Within r2SCAN, ZnSiN2 [#166] (P = 2 GPa) is found to have a calculated minimum direct energy gap of 3.466 eV.
Within r2SCAN, Ge2SiN4 [#74] (under biaxial strain of -2.25% in the (001) plane, other dimensions fixed) is found to have a calculated minimum direct energy gap of 3.110 eV.
Within HSE06, GaIn2SbAs2 [#119] is found to have a calculated minimum direct energy gap of 0.243 eV.
Al5GaSb6 [#156] was studied in M06-2X, where its calculated minimum direct energy gap equals 3.581 eV.